1. hexagonal Cu6InSb [#187]: r2SCAN meta-GGA ρ(300 K) 11.0 μΩ-cm